With RPBE on r2SCAN+rVV10 geometries, we obtain for a tetragonal PbTiO3(001) film (space group P4mm) between two short-circuited RuO2-terminated SrRuO3(001) electrodes (17 cation planes thick, ending in PbO, cubic perovskite SrRuO3 strained to fit the film, abrupt single-domain model, with Sr in place of all the outermost cations at its top interface, polarized away from the top interface) (remark: not checked against measurements; sensitive to spin; a band edge is near the Fermi level in r2SCAN+rVV10, so carriers may spill into the film) a through-thickness electric field in the film (positive along P, negative against it) of -4.2 MV/cm.

Calculations on a short-circuited CoAl(110)/Hf0.5Zr0.5O2(001)/CoAl(110) capacitor with a ferroelectric Pca2_1 film (8 cation planes thick, ordered alloy, CsCl-type CoAl strained to fit the film, abrupt single-domain model, polarization counted from cubic fluorite) with r2SCAN+rVV10 (remark: not checked against measurements; the electrode is strained by up to 6.9%; sensitive to spin) yield a through-thickness electric field in the film (positive along P, negative against it) of 4.9 MV/cm.

With PBEsol on r2SCAN+rVV10 geometries, we obtain for a wurtzite AlN(0001) thin film sandwiched between RuAl(110) electrodes under short-circuit conditions (8 cation planes thick, CsCl-type RuAl strained to fit the film, abrupt single-domain model) (remark: not checked against measurements; the electrode is strained by up to 6.2%; an electrode reconstructed) a through-thickness electric field in the film (positive along P, negative against it) of 1.7 MV/cm.

Calculations on an orthorhombic (Pca2_1) Hf0.5Zr0.5O2(001) ferroelectric capacitor with Ta-terminated TaN(111) electrodes at zero bias (8 cation planes thick, ordered alloy, rock-salt TaN strained to fit the film, abrupt single-domain model, polarization counted from cubic fluorite) with LDA on r2SCAN+rVV10 geometries (remark: not checked against measurements; an electrode reconstructed) yield a through-thickness electric field in the film (positive along P, negative against it) of 3.3 MV/cm.

Calculations on a wurtzite Al0.67Sc0.33N(0001) film sandwiched between two Pt(111) electrodes under short-circuit boundary conditions (8 cation planes thick, ordered alloy with zigzag chains of the rarer cation, fcc Pt strained to fit the film, abrupt single-domain model, with 1/3 N removed for each outermost cation at its top interface, polarized away from the top interface) with TASK on r2SCAN+rVV10 geometries (remark: not checked against measurements) yield a through-thickness electric field in the film (positive along P, negative against it) of 3.8 MV/cm.

Calculations on a polar tetragonal (P4mm) PbTiO3(001) slab between the (001) faces of two short-circuited platinum electrodes (13 cation planes thick, ending in PbO, fcc Pt strained to fit the film, abrupt single-domain model) with r2SCAN+rVV10 (remark: not checked against measurements) yield a through-thickness electric field in the film (positive along P, negative against it) of -1.4 MV/cm.

With self-consistent HSE06 on r2SCAN+rVV10 geometries, we obtain for the TaC/Al0.67Sc0.33N/TaC stack in short circuit ((0001)-oriented wurtzite film, Ta-terminated (111) electrodes) (8 cation planes thick, ordered alloy with zigzag chains of the rarer cation, rock-salt TaC strained to fit the film, abrupt single-domain model) (remark: not checked against measurements; carriers spilled into the film in r2SCAN+rVV10, so barriers and fields reflect a pinned band edge, not the interface; a hybrid is unreliable in the metal) a through-thickness electric field in the film (positive along P, negative against it) of -8.3 MV/cm.

With r2SCAN+rVV10, we obtain for the NiSi2/AlN/NiSi2 stack in short circuit ((0001)-oriented wurtzite film, Si-terminated (111) electrodes) (8 cation planes thick, fluorite-type NiSi2 strained to fit the film, abrupt single-domain model) (remark: not checked against measurements; the electrode is strained by up to 5.8%; an electrode reconstructed) a through-thickness electric field in the film (positive along P, negative against it) of 5.8 MV/cm.

Calculations on the W/o-Hf0.5Zr0.5O2/W stack in short circuit ((001)-oriented Pca2_1 film, (110)-oriented metal) (8 cation planes thick, ordered alloy, bcc W strained to fit the film, abrupt single-domain model, polarization counted from cubic fluorite, with 1/6 O removed for each outermost cation at its top interface, polarized away from the top interface) with LDA on r2SCAN+rVV10 geometries (remark: not checked against measurements) yield a through-thickness electric field in the film (positive along P, negative against it) of 1.6 MV/cm.

Calculations on the CoSi2/AlN/CoSi2 stack in short circuit ((0001)-oriented wurtzite film, Si-terminated (001) electrodes) (8 cation planes thick, fluorite-type CoSi2 strained to fit the film, abrupt single-domain model) with r2SCAN+rVV10 (remark: not checked against measurements; an electrode reconstructed) yield a through-thickness electric field in the film (positive along P, negative against it) of 6.7 MV/cm.

Calculations on the TiN/GaN/TiN stack in short circuit ((0001)-oriented wurtzite film, Ti-terminated (111) electrodes) (8 cation planes thick, rock-salt TiN strained to fit the film, abrupt single-domain model) with self-consistent HSE06 on r2SCAN+rVV10 geometries (remark: not checked against measurements; the electrode is strained by up to 6.6%; carriers spilled into the film in r2SCAN+rVV10, so barriers and fields reflect a pinned band edge, not the interface; a hybrid is unreliable in the metal) yield a through-thickness electric field in the film (positive along P, negative against it) of 5.3 MV/cm.

With TASK on r2SCAN+rVV10 geometries, we obtain for a wurtzite AlN(0001) film sandwiched between two Mo(111) electrodes under short-circuit boundary conditions (8 cation planes thick, bcc Mo strained to fit the film, abrupt single-domain model) (remark: not checked against measurements; an electrode reconstructed) a through-thickness electric field in the film (positive along P, negative against it) of -0.1 MV/cm.